{"compound": "aqueous cleavage of the Si-Si bond of Si(BH3⁻)(SiH3)(OH)-SiH3 (a cluster model of silicon with boron) by water", "system": "3 additional explicit water molecules, pure water, direct pathway without an adduct", "method": "ωB97M-V/SMD//B3LYP-D4", "remark": "this method missed its lab check", "Gibbs energy change ΔG for forming the prereaction complex from the separated reactants at 25 °C [kJ/mol]": 16.5, "ΔG‡ of the first step (concerted Si–O formation and Si–Si cleavage) measured from the separated reactants at 25 °C [kJ/mol]": 110.2, "relative free energy of the post-cleavage intermediate carrying a new group on its center (25 °C, sum of isolated reactants set to zero) [kJ/mol]": 91.2, "Gibbs free energy change from the separated reactants to the product complex at 25 °C [kJ/mol]": -80.1}
{"compound": "the aqueous cleavage of the B-F bond of [B(OH)2F-F]⁻ by acid hydrolysis with H3O⁺", "system": "3 further explicit waters, etchant at 1 mol/L, dissociative path", "method": "LC-ωPBE-D3(BJ)/SMD//B3LYP-D4", "remark": "this method missed its lab check", "Gibbs energy change ΔG for forming the prereaction complex from the separated reactants at 25 °C [kJ/mol]": 4.0, "Gibbs energy of the first transition state relative to the separated reactants (B-F breaks and H transfer, 25 °C) [kJ/mol]": 55.9, "free energy of the bond-cleaved intermediate (no replacement group bound) with respect to the isolated reactants at 25 °C [kJ/mol]": 32.4, "ΔG‡(TS2) with respect to the separated reactants for B–O bond formation at 25 °C [kJ/mol]": 57.0, "Gibbs free energy change from the separated reactants to the product complex at 25 °C [kJ/mol]": 24.8}
{"compound": "aqueous cleavage of the Si-Si bond of SiH(OSiH3)(SiH3)-SiH3 (a cluster model of silicon's native oxide) by F⁻", "system": "with 3 extra explicit water molecules and 1 M etchant, via an associative route", "method": "ωB97M-V/C-PCM//B3LYP-D4", "remark": "this method missed its lab check", "Gibbs energy change ΔG for forming the prereaction complex from the separated reactants at 25 °C [kJ/mol]": 23.9, "Gibbs free energy at 25 °C of adduct intermediate Int1 referenced to the infinitely separated reactants [kJ/mol]": 25.7, "relative free energy of the bond-cleaved second intermediate bearing a new group on its center (25 °C, sum of isolated reactants set to zero) [kJ/mol]": 47.0, "Gibbs energy at 25 °C of the third reaction intermediate (bond broken, new group bonded to the center) minus that of the separated reactants [kJ/mol]": 54.6, "Gibbs free energy of the fourth transition state (H transfer) relative to the separated reactants at 25 °C [kJ/mol]": 56.6, "Gibbs free energy change from the separated reactants to the product complex at 25 °C [kJ/mol]": -77.9}
{"compound": "the aqueous oxidation of the Si-Si bond of SiH-Si under the dimer of a nine-atom cage cut from Si(100) and capped with H (a cluster model of silicon) by peracetic acid", "system": "3 further explicit waters, etchant at 1 mol/L, one-step oxidation", "method": "r2SCAN-D4/SMD//B3LYP-D4", "remark": "this method missed its lab check", "Gibbs energy change ΔG for forming the prereaction complex from the separated reactants at 25 °C [kJ/mol]": 23.1, "Gibbs energy of the transition state relative to the separated reactants (2 Si-O bonds form, Si-Si breaks, O-O breaks and 4 H transfers, 25 °C) [kJ/mol]": 71.7, "Gibbs free energy change from the separated reactants to the product complex at 25 °C [kJ/mol]": -437.6}
{"compound": "the aqueous cleavage of the Ti-O bond of Ti(OH)3-OTi(OH)3 (a cluster model of TiO2) by OH⁻", "system": "3 further explicit waters, etchant at 1 mol/L, hydrolysis", "method": "r2SCAN-D4/SMD//B3LYP-D4", "remark": "this method missed its lab check; includes the metal's uptake of water; the metal may hold too few waters; forms with a further bridge, which can be much lower, were left out", "Gibbs energy change ΔG for forming the prereaction complex from the separated reactants at 25 °C [kJ/mol]": -44.5, "ΔG(separated reactants → TS) at 25 °C for Ti–O rupture [kJ/mol]": -7.9, "Gibbs free energy change from the separated reactants to the product complex at 25 °C [kJ/mol]": -25.4}
{"compound": "aqueous-phase Si–C scission by HF2⁻ in the Si(OH)3-CH2SiH3 cluster model of SiC or SiCO", "system": "with 4 extra explicit water molecules and 1 M etchant, via an associative route", "method": "ωB97M-V/C-PCM//B3LYP-D4", "remark": "this method missed its lab check", "Gibbs energy change ΔG for forming the prereaction complex from the separated reactants at 25 °C [kJ/mol]": 2.5, "ΔG of TS1 for Si-F bond formation at 25 °C with respect to the separate reactants [kJ/mol]": 55.7, "Gibbs free energy change for forming the intermediate adduct from the separated reactants at 25 °C [kJ/mol]": 31.7, "free energy of the second transition state (Si–C bond breaking, 3 hydrogen transfers) with respect to the isolated reactants at 25 °C [kJ/mol]": 137.7, "Gibbs free energy change from the separated reactants to the product complex at 25 °C [kJ/mol]": -83.8}
{"compound": "OH⁻-induced rupture of the Ge–F bond of Ge(OH)3-F in aqueous media", "system": "with 3 extra explicit water molecules and 1 M etchant, via an associative route", "method": "PBE0-D3(BJ)/SMD//B3LYP-D4", "remark": "this method missed its lab check", "Gibbs energy change ΔG for forming the prereaction complex from the separated reactants at 25 °C [kJ/mol]": -22.0, "ΔG(separated reactants → TS1) for Ge-O formation with 2 H transfers at 25 °C [kJ/mol]": 4.9, "Gibbs free energy change for forming the intermediate adduct from the separated reactants at 25 °C [kJ/mol]": -45.6, "G(TS2) − G(separated reactants) for the Ge–F bond-breaking step at 25 °C [kJ/mol]": -27.5, "Gibbs free energy change from the separated reactants to the product complex at 25 °C [kJ/mol]": -49.0}
{"compound": "Si–N bond-breaking reaction of Si(NHSiH3)3-NH2 (a cluster representing silicon nitride) with HF and HCl in water", "system": "3 extra explicit H2O, [preassociated etchant] = 1 M, associative mechanism", "method": "ωB97M-V/SMD//B3LYP-D4", "remark": "this method missed its lab check", "Gibbs energy change ΔG for forming the prereaction complex from the separated reactants at 25 °C [kJ/mol]": -33.8, "relative Gibbs energy of TS1 (Si-F bond forming and H transfer, 25 °C, separated reactants taken as zero) [kJ/mol]": -15.5, "Gibbs free energy at 25 °C of adduct intermediate Int1 referenced to the infinitely separated reactants [kJ/mol]": -58.1, "free energy of intermediate 2 (an adduct) with respect to the isolated reactants at 25 °C [kJ/mol]": -82.0, "free energy of the third transition state (Si-N bond breaking) with respect to the isolated reactants at 25 °C [kJ/mol]": -45.6, "Gibbs free energy change from the separated reactants to the product complex at 25 °C [kJ/mol]": -116.7}
{"compound": "Si–Ge bond cleavage in Si(GeH3)F2-GeH3 (a cluster model of SiGe) by HF in aqueous solution", "system": "with 3 extra explicit water molecules and 1 M etchant, via an associative route", "method": "r2SCAN-D4/SMD//B3LYP-D4", "remark": "this method missed its lab check", "Gibbs energy change ΔG for forming the prereaction complex from the separated reactants at 25 °C [kJ/mol]": 30.1, "relative Gibbs energy of TS1 (Si-F bond forming and H transfer, 25 °C, separated reactants taken as zero) [kJ/mol]": 27.9, "Gibbs free energy at 25 °C of adduct intermediate Int1 referenced to the infinitely separated reactants [kJ/mol]": 15.8, "G(TS2) − G(separated reactants) for the Si–Ge bond-breaking step at 25 °C [kJ/mol]": 56.3, "relative free energy of the bond-cleaved second intermediate bearing a new group on its center (25 °C, sum of isolated reactants set to zero) [kJ/mol]": 51.2, "Gibbs free energy change from the separated reactants to the product complex at 25 °C [kJ/mol]": -76.6}
{"compound": "the aqueous cleavage of the Ge-H bond of GeH(GeH3)2-H (a cluster model of germanium) by HF with HCl", "system": "3 further explicit waters, etchant at 1 mol/L, its parts already together, direct path with no adduct", "method": "ωB97M-V/C-PCM//B3LYP-D4", "remark": "this method missed its lab check", "Gibbs energy change ΔG for forming the prereaction complex from the separated reactants at 25 °C [kJ/mol]": 55.9, "ΔG‡ vs. separated reactants (Ge–F formation, Ge–H cleavage, 3 H transfers, 25 °C) [kJ/mol]": 131.1, "Gibbs free energy change from the separated reactants to the product complex at 25 °C [kJ/mol]": 32.7}
{"compound": "aqueous-phase H2O2/HF oxidation of the Si–Si bond in a Si(OH)3-SiH3 cluster representing silicon", "system": "3 additional explicit water molecules, 1 M preassociated etchant, stepwise oxidation", "method": "PBE0-D3(BJ)/SMD//B3LYP-D4", "remark": "this method missed its lab check", "Gibbs energy change ΔG for forming the prereaction complex from the separated reactants at 25 °C [kJ/mol]": 8.8, "relative Gibbs energy of TS1 (Si-O bond forming and H transfer, 25 °C, separated reactants taken as zero) [kJ/mol]": 65.6, "Gibbs free energy change for forming the intermediate adduct from the separated reactants at 25 °C [kJ/mol]": 60.8, "Gibbs free energy change from the free reactants to the second transition state (Si–O bond forms as the Si–Si and O–O bonds break, with 2 hydrogen transfers) at 25 °C [kJ/mol]": 79.5, "Gibbs free energy change from the separated reactants to the product complex at 25 °C [kJ/mol]": -521.9}
{"compound": "Ge-Si bond oxidation in an aqueous medium with HO2⁻ as the oxidant (SiGe represented by a Ge(GeH3)2(OH)-SiH3 cluster)", "system": "stepwise oxidative pathway, 1 M etchant, 3 added explicit waters", "method": "PBE0-D3(BJ)/SMD//B3LYP-D4", "remark": "this method missed its lab check", "Gibbs energy change ΔG for forming the prereaction complex from the separated reactants at 25 °C [kJ/mol]": 3.2, "ΔG of TS1 for Si-O bond formation at 25 °C with respect to the separate reactants [kJ/mol]": 27.8, "Gibbs free energy of the first intermediate (bond intact) relative to the separated reactants at 25 °C [kJ/mol]": 8.1, "relative Gibbs free energy of intermediate 2 at 25 °C (bond broken and not replaced, separated reactants = 0) [kJ/mol]": 5.7, "Gibbs energy of the third transition state relative to the separated reactants (Ge-O forms and O-O breaks, 25 °C) [kJ/mol]": 25.4, "Gibbs free energy change from the separated reactants to the product complex at 25 °C [kJ/mol]": -426.6}
{"compound": "wet-etch step in which aqueous NH2O⁻ breaks the Si-O bond of the SiO2 cluster model Si(OSiH3)(OH)2-OSiH3", "system": "with 3 extra explicit water molecules and 1 M etchant, via an associative route", "method": "PBE0-D3(BJ)/SMD//B3LYP-D4", "remark": "this method missed its lab check", "Gibbs energy change ΔG for forming the prereaction complex from the separated reactants at 25 °C [kJ/mol]": -30.0, "ΔG of TS1 for Si-O bond formation at 25 °C with respect to the separate reactants [kJ/mol]": 25.4, "Gibbs free energy change for forming the intermediate adduct from the separated reactants at 25 °C [kJ/mol]": 3.1, "G(TS2) − G(separated reactants) for the Si–O bond-breaking step at 25 °C [kJ/mol]": 36.2, "Gibbs free energy change from the separated reactants to the product complex at 25 °C [kJ/mol]": -14.0}
{"compound": "aqueous cleavage of the P-O bond of [PH(O)(OH)-OPH(O)2]⁻ by water", "system": "3 additional explicit water molecules, pure water, direct pathway without an adduct", "method": "LC-ωPBE-D3(BJ)/SMD//B3LYP-D4", "remark": "this method missed its lab check", "Gibbs energy change ΔG for forming the prereaction complex from the separated reactants at 25 °C [kJ/mol]": -6.3, "Gibbs energy of the transition state relative to the separated reactants (P-O forms, P-O breaks and H transfer, 25 °C) [kJ/mol]": 94.9, "Gibbs free energy change from the separated reactants to the product complex at 25 °C [kJ/mol]": -31.2}
{"compound": "aqueous cleavage of the Si-O bond of Si(OH)2-O in the ring Si(OH)2O(SiH2O)3 (a cluster model of SiO2) by F⁻", "system": "with 3 extra explicit water molecules and 1 M etchant, via an associative route", "method": "ωB97M-V/SMD//B3LYP-D4", "remark": "this method missed its lab check", "Gibbs energy change ΔG for forming the prereaction complex from the separated reactants at 25 °C [kJ/mol]": 16.2, "ΔG of TS1 for Si-F bond formation at 25 °C with respect to the separate reactants [kJ/mol]": 27.2, "Gibbs free energy change for forming the intermediate adduct from the separated reactants at 25 °C [kJ/mol]": 24.5, "G(TS2) − G(separated reactants) for the Si–O bond-breaking step at 25 °C [kJ/mol]": 57.9, "Gibbs free energy change from the separated reactants to the product complex at 25 °C [kJ/mol]": 31.5}
{"compound": "wet-etch step in which aqueous H2PO4⁻ breaks the Al-O bond of the Al2O3 cluster model Al(OH)2(H2O)-OAl(OH)2(H2O)", "system": "plus 3 explicit H2O, etchant conc. 1 M, route beginning with attachment of the incoming group to the metal", "method": "ωB97M-V/C-PCM//B3LYP-D4", "remark": "this method missed its lab check; includes the metal's uptake of water; the metal may hold too few waters; forms with a further bridge, which can be much lower, were left out", "Gibbs energy change ΔG for forming the prereaction complex from the separated reactants at 25 °C [kJ/mol]": -26.0, "ΔG of TS1 for Al-O bond formation at 25 °C with respect to the separate reactants [kJ/mol]": -23.9, "Gibbs energy with respect to the infinitely separated reactants of the intermediate with the bond intact and a new group other than water coordinated to the metal at 25 °C [kJ/mol]": -67.1, "G(TS2) − G(separated reactants) for the Al–O bond-breaking step at 25 °C [kJ/mol]": -26.8, "Gibbs free energy change from the separated reactants to the product complex at 25 °C [kJ/mol]": -47.8}